{"compound": "*IrF6 → *IrF5 + *F on Ir(111) predosed with oxygen to 7.8 atoms nm⁻²", "system": "1.03 nm² cell", "method": "harmonic transition-state theory on optB88-vdW//rev-vdW-DF2", "remark": "the same calculation in rev-vdW-DF2 missed its lab check on clean surfaces' barriers; may be too fast, as any rise to the separated fragments isn't counted", "log10 of the forward rate constant in s⁻¹ (200 °C)": 0.2, "log10 of the forward rate constant in s⁻¹ (300 °C)": 2.3, "log10 of the forward rate constant in s⁻¹ (400 °C)": 3.8, "log10 of the reaction probability per collision from the gas (300 °C, if the layer doesn't block it)": -0.1}
{"compound": "a-GaZnO (Ga:Zn = 5:1)", "system": "Ga atom (with a share of the trapped electrons; neighbours O at 1.90, 1.90 and 1.95 Å; nearest metal Ga at 2.56 Å; 1.46 Å from the defect) at an O vacancy with one H 2.9 Å away (charge -1; as H on metal; the missing O was bonded to 3 Ga; the metals nearest to the vacant site are Ga at 1.5 Å, Ga at 1.6 Å, Ga at 2.1 Å, Ga at 3.1 Å and Ga at 3.5 Å)", "method": "HSE06 on r2SCAN geometries", "remark": "such values missed their lab check; a learned potential made the glass; metals trap two of the electrons", "quadrupole coupling C_Q of ⁷¹Ga [MHz]": -15.1, "field-gradient asymmetry η": 0.73}
{"compound": "HCOOH* → HCOO* + H* on Rh(111) precovered with 3.0 PF3/nm²", "system": "1.01 nm² cell", "method": "r2SCAN+rVV10//rev-vdW-DF2", "remark": "the same calculation in rev-vdW-DF2 missed its lab check on clean surfaces' barriers; any barrier to entering the layer is left out; the slab's lower magnetic state isn't used", "energy of the transition state relative to the gas-phase reactant [eV]": -0.58}
{"compound": "cubic Mo3Si", "space_group": "Pm-3n, no. 223", "system": "Ta interstitial (Ta(i))", "method": "optB86b-vdW on r2SCAN geometries", "remark": "not checked against measurements; it pushes an atom of Mo off its site", "solution energy (against bulk Ta) [eV]": 6.86}
{"compound": "Si(110) with a monolayer of H (one on each outermost Si atom)", "system": "etch step (*Si)Si(OH)3 + H2O(g) + H2O(g) → *SiH + H2O(g) + Si(OH)4(g) (H2O breaking the last Si-Si back bond, with a second H2O as the proton's relay; once the site has reacted with 2 H2O), 1.25 nm² cell", "method": "RPBE//r2SCAN+rVV10", "remark": "not checked against measurements; may include the relief of strain in an etched pit", "reaction energy (from the separated reactants to the separated products) [eV]": -3.36, "reaction energy (from the separated reactants to the adsorbed products, before desorption) [eV]": -3.27, "desorption energy of both gaseous products [eV]": -0.10}
{"compound": "a shorted capacitor of tetragonal (P4mm) PbTiO3 (001) between Rh(001) electrodes", "system": "16 cation planes thick, ending in TiO2 below and PbO above, fcc Rh strained to fit the film, abrupt single-domain model, polarized toward the top interface", "method": "TASK on r2SCAN+rVV10 geometries", "remark": "the same calculation in HSE06 missed its lab check", "electron barrier (interface that the polarization points away from) [eV]": 1.11, "electron barrier (interface that the polarization points toward) [eV]": 1.03, "hole barrier (interface that the polarization points away from) [eV]": 1.44, "hole barrier (interface that the polarization points toward) [eV]": 1.52}
{"compound": "F-covered amorphous SiO2 (4.1 F atoms/nm²)", "system": "etch step (*O)SiF3 + H(g) → *O• + SiHF3(g) (H• breaking the last Si-O back bond, from the Si side; once the site has reacted with 2 HF), at a site where one Si atom starts bonded to F at 1.56, F at 1.57, F at 1.57, O at 1.60 Å, 1.45 nm² cell", "method": "RPBE//r2SCAN+rVV10", "remark": "not checked against measurements; one patch of a glass that a learned potential made; one site of one small amorphous model; the surface is metastable, as it has a lower form", "adsorption energy before reaction (negative if bound) [eV]": 0.11}
{"compound": "interstitial fluorine just below the platinum (111) surface", "system": "the most weakly bound atom of an adsorbed layer of 4.2 F atoms/nm² (2 per cell), with the others left on the surface, most stable site up to 2.15 Å deep", "method": "rev-vdW-DF2", "remark": "metastable, as a structure with a displaced host atom lies lower", "vibrational frequency of F in the fixed host (lowest of three modes) [cm⁻¹]": 273, "vibrational frequency of F in the fixed host (middle of three modes) [cm⁻¹]": 278, "vibrational frequency of F in the fixed host (highest of three modes) [cm⁻¹]": 548}
{"compound": "the aqueous cleavage of the Si-Ge bond of SiH(GeH3)(OH)-GeH3 (a cluster model of SiGe) by HF with H3O⁺", "system": "3 further explicit waters, etchant at 1 mol/L, its parts already together, associative path", "method": "ωB97M-V/SMD//B3LYP-D4", "remark": "this method missed its lab check", "Gibbs energy of the reactant complex relative to the separated reactants (25 °C) [kJ/mol]": 21.1, "Gibbs energy of the first transition state relative to the separated reactants (Si-F forms and 2 H transfers, 25 °C) [kJ/mol]": 41.0, "Gibbs energy of the intermediate relative to the separated reactants (adduct, 25 °C) [kJ/mol]": 15.0, "Gibbs energy of the second transition state relative to the separated reactants (Si-Ge breaks and 2 H transfers, 25 °C) [kJ/mol]": 90.5, "Gibbs energy of the product complex relative to the separated reactants (25 °C) [kJ/mol]": -88.9}
{"compound": "WF6 adsorbed on the bare a-Al2O3 surface (a = amorphous)", "system": "coverage 0.90 per nm², intact", "method": "r2SCAN+rVV10", "remark": "partly dissociated, with a bond stretched by over 18%; one small patch, and a learned potential made the glass; at best metastable, as a reacted form is lower in r2SCAN+rVV10", "net Bader charge on the adsorbate [e]": -0.42, "vacuum level shift on adsorption [eV]": 0.34}
{"compound": "hexagonal Si3Ti5", "space_group": "P63/mcm, no. 193", "system": "H(i) migration, no tunneling, in the fastest direction, along [001], under 1 bar of H2, as if the solution stayed dilute and no compound formed", "method": "RPBE + harmonic transition-state theory on rescaled r2SCAN geometries and vibrations", "remark": "not checked against measurements; beyond the dilute limit, so only a formal value", "log10 of the permeability in atoms/(m s) (100 °C)": 19.2, "log10 of the permeability in atoms/(m s) (400 °C)": 18.9}
{"compound": "the reaction HfNF2* → HfF2* + N* on Hf/N-terminated HfN(100)", "method": "RPBE//rev-vdW-DF2", "remark": "the saddle has no imaginary mode on a rigid slab; a much lower path may exist", "activation barrier from the adsorbed reactant [eV]": 2.68}
{"compound": "*CH3NC(CH3)NCH2 decomposition to *CH3NC(CH3)N + *CH2 over the Ni/Si-terminated (010) facet of NiSi (lattice constants b < a < c)", "method": "rev-vdW-DF2", "C-N distance in the transition state (breaking bond) [Å]": 2.40, "magnitude of the transition state's imaginary frequency (rigid slab) [cm-1]": 204, "net Bader charge on the adsorbate in the transition state [e]": -2.05, "zero-point correction to the forward barrier [eV]": -0.13}
{"compound": "monoclinic GaInO4Zn", "space_group": "P2/m, no. 10", "system": "O-site N neighboring Ga-site Si (N(O)–Si(Ga)), with its cations ordered, on the O site with 2 Ga + 2 Zn neighbours at a mean 2.03 Å, net spin 1 μB at charge +1 and 0 μB at charge 0", "method": "HSE", "remark": "such values missed their lab check", "relaxation energy (charge +1, from the geometry of charge 0) [eV]": 1.12, "Huang Rhys factor (charge +1, from the geometry of charge 0)": 40, "effective phonon energy (charge +1, along the +1/0 configuration coordinate) [meV]": 23, "relaxation energy (charge 0, from the geometry of charge +1) [eV]": 1.25, "Huang Rhys factor (charge 0, from the geometry of charge +1)": 45, "effective phonon energy (charge 0, along the +1/0 configuration coordinate) [meV]": 24}
{"compound": "In on Hf's site near the interface of amorphous HfO2 on amorphous InGa3Zn2O8", "system": "0.6 Å into the amorphous HfO2 from interface 2, at a site bonded to 6 O, Fermi level at the VBM of amorphous InGa3Zn2O8, against tetragonal In and hcp Hf", "method": "HISS", "remark": "one site in one model; includes a wider rearrangement of the stack; not converged with the cell's size; a hybrid's energy for a metal is a doubtful reference; not checked against measurements", "formation energy (charge +1) [eV]": 5.03}
{"compound": "tetragonal O4SiZr", "space_group": "I41/amd, no. 141", "system": "oxygen divacancy (V(O)–V(O)), charge -1, spin 1/2, about C2 symmetry, nucleus: Zr with 6 O at 2.23 to 2.32 Å, with the most spin", "method": "r2SCAN on HSE06 geometries", "remark": "hardly checked against measurements for such a metal; this charge is never the stable one; the orbital term is left out, and may be large; the isotropic part lacks core polarization; in a test radical the isotropic part was over 25% off the all-electron value", "axial ⁹¹Zr hyperfine coupling b (A∥ = a + 2b) [MHz]": 19.7}